Calculated properties

Task: estimate the TASK on r²SCAN geometries result for 3C-SiC (space group F-43m) doped with 1.5×10²¹ cm⁻³ Al occupying 3.12% of the Si sites (periodic array of neutral dopants, at the undoped r2SCAN lattice, no spin-orbit coupling) (remark: not checked against measurements).
Answer: depth of the Fermi level below the VBM 0.144 eV and height of the conduction-band minimum (CBM) above the Fermi energy 2.124 eV

Q: What does r²SCAN + transition-state theory give for oxygen vacancy (V_O) in amorphous indium gallium zinc oxide with In:Ga:Zn = 1:3:2 (168-atom sample no. 5) (remark: a learned potential made the glass; not checked against measurements)?
A: The log10 D (cm²/s) at 100 °C, EF at the CBM, with trapping in charge state 0 is -22.1, the log10 D (cm²/s) at 200 °C, EF at the CBM, with trapping in charge state 0 is -17.6, the log10 D (cm²/s) at 300 °C, EF at the CBM, with trapping in charge state 0 is -14.7 and the log10 D (cm²/s) at 400 °C, EF at the CBM, with trapping in charge state 0 is -12.6.